Calculated properties

TaMoO₅ [C2/c]
functional: r2SCAN+U+rVV10
volume per atom: 12.0 A^3/atom

Ta₃S₄ [P-3m1]
functional: r2SCAN meta-GGA
volume per atom: 17.4 A^3/atom

ordered MgGe₀.₅Si₀.₅N₂ [I-4]
functional: r2SCAN meta-GGA
hole polaron level above the VBM: 0.83 eV
self-trapping energy for holes: 0.22 eV

K3La(PO4)2 [P21/m], (100) surface
functional: DD-RSH-CAM, as a correction to r2SCAN+rVV10
remark: about 1.4 eV more on a face of like energy
ionization energy (IE) calculated with the DD-RSH-CAM hybrid functional: 6.91 eV
E_vac − E_CBM (DD-RSH-CAM): -2.34 eV

Fe₂CoSi [P4/nmm], (111) slab
functional: r2SCAN meta-GGA
surface formation energy: 2.51 J/m2

Ni₅Si₂ [Cccm], Pᵢ
functional: r2SCAN meta-GGA
change in the cell's net magnetic moment due to a single phosphorus interstitial: 0.00 Bohr magnetons

SiTeS [P2₁/c]
functional: HSE06 hybrid DFT
E_form: -0.41 eV/atom

K₂SiAs₂ [Ibam]
functional: r2SCAN meta-GGA
bulk modulus B: 24 GPa

FeGa₄ [Im-3m], (100) slab
functional: r2SCAN meta-GGA
remark: on (100), O next to Ga, H to Fe
DFT-r2SCAN reaction barrier for H₂O dissociation from the adsorbed molecular precursor: 0.46 eV
energy of the H₂O dissociation transition state with the r2SCAN functional: -0.065 eV
r2SCAN energy of H₂O fragments coadsorbed on neighboring sites: -0.92 eV

KSrTbWO₆ [F-43m], (311) slab
functional: r2SCAN meta-GGA
surface formation energy: 1.17 J/m2

Zr₂Ta₃Si₄ [P2₁/c], (102) slab
functional: r2SCAN meta-GGA
WF: 4.22 eV

KZr5Te10 [P-1]
functional: DFT-LDA
E_form: -0.90 eV/atom

MgBeO₂ [Pna2₁]
functional: r2SCAN meta-GGA
bulk modulus B: 167 GPa

ordered Hg₀.₂₅Zn₀.₇₅Se [Pmn2₁], Au_Zn
functional: r2SCAN+rVV10, against HSE06's band edges
acceptor charge transition level referenced to the VBM: 0.72 eV
deepest defect level measured from the nearest band edge: 0.72 eV
defect emission peak energy: 0.80 eV
classical capture barrier: 0.93 eV

Cd5TeS4 [I-4], (120) surface
functional: r2SCAN meta-GGA
ionization energy: 6.01 eV

Mn₇V₅O₁₆ [P-1]
functional: r2SCAN+U
E_form: -2.27 eV/atom